Computed values

aq. H2O2 oxidation of Cd(OH)(H2O)2-SH (Cd-S bond, CdS cluster model), 3 addl. explicit H2O, 1 M etchant, alt. path (not lowest found), stepwise oxidation by ωB97M-V/C-PCM//B3LYP-D4 (remark: this method missed its lab check; a structure keeps a stray imaginary mode; probably too high, as this functional overestimates saddles with a long O-O bond; the metal has fewer neighbors than in many solids, so may react far more easily than its film; the metal may hold too few waters; ωB97M-V's barriers on metals are below measured ones) -> Gibbs energy barrier at 25 °C (largest rise from the reactants or any minimum reached first) 132.3 kJ/mol
amorphous Ga-Zn-O with Ga:Zn = 2:1, Zn atom (bonded to 4 O; 2.44 Å from the defect) at interstitial H (charge -1; as a hydroxyl; nearest metals Ga at 2.4 Å, Zn at 2.4 Å, Zn at 2.5 Å, Ga at 3.0 Å and Ga at 3.4 Å) by r²SCAN (remark: such values missed their lab check; a learned potential made the glass; metals trap two of the electrons; includes a lasting rearrangement of the glass) -> quadrupole coupling C_Q of ⁶⁷Zn -18.7 MHz, field-gradient asymmetry η 0.40
a free-standing (100) film of 6 cation layers cut from cubic (Fm-3m) HfO2, with 2 H2O taken up on each face per 25 Å² cell by r2SCAN+rVV10 (remark: not checked against measurements; the film left that phase as it relaxed, and what it became depends on the search) -> excess stress per face along the cell's 5.04 Å edge (positive if tensile) -0.62 N/m, excess stress per face perpendicular to the cell's 5.04 Å edge (positive if tensile) -2.16 N/m, magnitude of the shear excess stress per face along the cell's 5.04 Å edge 1.28 N/m
amorphous Al2O3 film with W(110) top and bottom electrodes and 6.2 × 10¹⁴ cm⁻² of extra oxygen, O atom (bonded to 1 Al at 1.84 Å and 3 W at 2.10 to 2.21 Å; 3.3 Å from the defect's centre; 1.3 Å outside the electrode's outer plane) at an O vacancy (1.4 Å outside the electrode's outer plane) in a stack by r²SCAN (remark: one small model of the interface; the stack has a lower, rebuilt form) -> Bader charge of O (ground state) -1.41 e
4H-SiC(000-1) surface with each topmost C atom terminated by one H atom, etch step (*Si)3CH + NF2(g) → (*Si)3C• + NHF2(g) (NF2• taking H), A_cell = 0.98 nm² by rev-vdW-DF2//r2SCAN+rVV10 (remark: r2SCAN+rVV10 missed its lab check on barriers; on the hexagonally stacked one of this polytype's two terraces; semilocal DFT tends to lower or remove radicals' barriers; the product is barely a minimum) -> reverse barrier (from the adsorbed products) -0.02 eV
wurtzite ZnS with 33.3% Mg on the cation sublattice, fully relaxed, single Zn32Mg16S48 SQS by GGA-PBEsol (remark: not checked against measurements) -> lattice constant a 3.859 Å, lattice constant c 6.293 Å
α-cristobalite SiO2 cut along the (101) plane and hydroxylated to 4.9 Q³ Si–OH groups per nm², etch step (*O)3SiCl + HCl(g) + H2O(g) → (*O)2SiCl2 + *OH + H2O(g) (HCl breaking the Si-O back bond, with H2O as the proton's relay), A_cell = 1.63 nm² by transition-state theory on r2SCAN+rVV10 (remark: this method missed its lab check on barriers; a higher saddle may lie on the way; a lower path may exist; a proton is already shared or passed in the adsorbed state) -> log10 of the rate constant of crossing the barrier in s⁻¹ (from the adsorbed state, 25 °C) -23.0, log10 of the rate constant of crossing the barrier in s⁻¹ (from the adsorbed state, 250 °C) -7.3, log10 of the rate constant of crossing the barrier in s⁻¹ (from the adsorbed state, 600 °C) 1.1
wurtzite GaN (P63mc), Ge on Ga's site next to Li on Ga's site, charge +1, spin 1, about C1 symmetry, nucleus: Ga with 4 N at 1.92 to 1.96 Å, 1.94 Å from the atom with the most spin by DD-PBE0 on HSE06 geometries -> quadrupole coupling eQVzz/h of ⁶⁹Ga -13.1 MHz, net spin on the atom (in its Voronoi cell) -0.005 electrons
a-In–Ga–Zn–O with cation ratio In:Ga:Zn = 4:1:1, O atom (bonded to 3 In and 1 Zn; 3.75 Å from the defect) at two interstitial H from a split H2 (charge 0; as one H on metal and a hydroxyl; the metals nearest to either H are In at 1.8 Å, In at 2.6 Å, In at 2.6 Å, In at 2.6 Å and In at 2.7 Å) by r²SCAN (remark: such values missed their lab check; a learned potential made the glass) -> quadrupole coupling C_Q of ¹⁷O 1.76 MHz, field-gradient asymmetry η 0.22
surface step Al(C2H5)3Cl* + Cu* → Al(C2H5)2Cl* + Cu(C2H5)* on the Al/Cu-terminated (101) surface of θ-CuAl2 by r2SCAN+rVV10//rev-vdW-DF2 (remark: this method puts whole depositions too far uphill) -> reaction energy (each species adsorbed separately) -0.81 eV
amorphous In-Ga-O with In:Ga = 1:2, In atom (bonded to 6 O; 3.28 Å from the defect) at an O vacancy holding two H (charge +2; as one H on metal and a hydroxyl; the missing O was bonded to 3 Ga; nearest metals Ga at 2.0 Å, Ga at 2.1 Å, Ga at 2.3 Å, Ga at 2.8 Å and Ga at 3.1 Å) by LAK on r2SCAN geometries (remark: such values missed their lab check, which had only other elements; a learned potential made the glass) -> quadrupole coupling C_Q of ¹¹⁵In 254 MHz
a 6-atom Co cluster on bare monoclinic ZrO2(-111), unreacted with the surface by GGA-PBEsol (remark: the same calculation in r2SCAN+rVV10 missed its lab check; the flat form isn't level) -> energy of the heaped or upright form less the flat-lying form -0.52 eV
NiAl (Pm-3m), in uniaxial strain normal to (110), lateral lattice held by RPBE (remark: not checked against measurements; in r2SCAN an instability sets in before the peak) -> ideal strength in uniaxial strain (first peak of the true stress) 24.3 GPa, engineering tensile strain at the peak stress 21 %
hexagonal BN, B on the N site, total magnetic moment 0 μB for q = 0 and 1 μB for q = -1 by HSE06 + one-dimensional multiphonon theory (remark: other routes probably dominate; depends on where the coupling is taken; such values missed their lab check badly, and real capture can be far faster) -> direct multiphonon capture cross-section at 300 K (electron capture at charge 0) 2.2e-23 cm², direct multiphonon capture cross-section at 150 K (electron capture at charge 0) 2e-23 cm², direct multiphonon capture cross-section at 450 K (electron capture at charge 0) 3.2e-23 cm², direct multiphonon capture coefficient at 300 K (electron capture at charge 0) 2.3e-16 cm³/s, activation energy of the capture cross-section near 300 K (electron capture at charge 0) 0.02 eV
a-In–Ga–Zn–O with cation ratio In:Ga:Zn = 1:1:2, Ga atom (neighbours O at 1.82, 1.85 and 1.86 Å; nearest metal Ga at 3.04 Å; 1.89 Å from the defect) with the most spin in its sphere at an O vacancy with one H 2.2 Å away (charge 0; as H on metal; the missing O was bonded to 2 Ga and 1 Zn; the metals nearest to the vacant site are Ga at 1.9 Å, Zn at 2.5 Å, Ga at 2.7 Å, Zn at 3.1 Å and Zn at 3.2 Å) by LAK on r2SCAN geometries (remark: a learned potential made the glass; this form is never the stable one in HSE06) -> net s spin on the atom (in its PAW sphere) 0.109 electrons, net p spin on the atom (in its PAW sphere) 0.111 electrons, net d spin on the atom (in its PAW sphere) 0.003 electrons
bare Mo(110), band of the C-H stretch of CH3 bonded to In and Mo (the lower in wavenumber of 2 such; one mode per cell) at the reacting site after the step InMe3 → InMe2* + Me*, 1.1 nm² cell by r2SCAN+rVV10 (remark: the product may have lower forms) -> mean length of the stretching bonds 1.137 Å, Cartesian force constant between the bond's two atoms (along the bond) 20.6 eV/Å²
reaction Ru(cymene)(chd)(g) + 23/2 O3(g) → Ru(s) + 16 CO2(g) + 17/2 H2(g) + 5/2 H2O(g), chd: 1,3-cyclohexadiene, cymene: p-cymene by ωB97M(2) with measured sublimation enthalpies (remark: the same calculation in ωB97M-V missed its lab check) -> reaction enthalpy at 298 K -92.34 eV
hexagonal La2O3, Br_{i} diffusion, path: the lowest for long-range travel within one plane, charge -1 by GGA-PBEsol (remark: not checked against measurements) -> migration barrier 1.06 eV, migration volume (positive if pressure raises the barrier) 4.9 Å³, slope of the migration barrier with tensile biaxial strain in the (001) plane 148 meV/%, slope of the migration barrier with tensile strain under uniaxial stress along [100] (minimum over orientations) -54 meV/%, slope of the migration barrier with tensile strain under uniaxial stress along [100] (maximum over orientations) 172 meV/%
HfSiO4 (I41/amd), interstitial Ag by DD-RSH-CAM (remark: a lower state may be missing; the carriers may be the host's own; a further charge may be stable; a charge may not be stable; this method missed its lab check) -> highest stable charge 3 e
O vacancy with 2 added H atoms near the amorphous Al2O3/amorphous SiO2 interface, 5.2 Å from interface 1 on the amorphous Al2O3 side by r²SCAN (remark: one site in one model; includes a wider rearrangement of the stack; the passivant doesn't stay bonded at the defect; not checked against measurements) -> binding energy (positive if bound) relative to 2 free H atoms (charge +1 before and after) 3.85 eV
amorphous In-Ga-Zn oxide (In:Ga:Zn = 2:3:1), In atom (bonded to 5 O at 2.08 to 2.25 Å), defect-free, quenched sample 5 by LAK on r2SCAN geometries (remark: such values missed their lab check, which had only other elements; a learned potential made the glass) -> quadrupole coupling C_Q of ¹¹⁵In -256 MHz
amorphous In-Ga oxide (In:Ga = 2:1), O atom (bonded to 2 In and 1 Ga; 3.51 Å from the defect) at interstitial H (charge -1; as a hydroxyl; nearest metals Ga at 2.4 Å, In at 2.5 Å, In at 2.7 Å, In at 2.7 Å and In at 2.8 Å) by HSE06 on r2SCAN geometries (remark: such values missed their lab check; a learned potential made the glass; metals trap two of the electrons, and in HSE06 such forms are almost never as stable as charge +1) -> quadrupole coupling C_Q of ¹⁷O 2.74 MHz
180°-twisted CaI2 bilayer shifted halfway from AbC AcB to AbC BaC stacking, sites labeled bottom to top, uppercase for anions and lowercase for cations by LDA (remark: not checked against measurements) -> energy relative to AbC AcB stacking 16.52 meV per unit cell, interlayer spacing between the facing atomic planes 3.433 Å
SiH2Cl2* → SiHCl2* + H* step on PtSi(011) with Si termination, axes b < a < c, and 17.7 Pt per nm² preadsorbed, slab cell with a surface area of 1.58 nm² by optB88-vdW//rev-vdW-DF2 (remark: the same calculation in rev-vdW-DF2 missed its lab check on clean surfaces' barriers; it binds differently on the clean surface) -> energy of the transition state less that on the clean surface, both relative to the gas -0.60 eV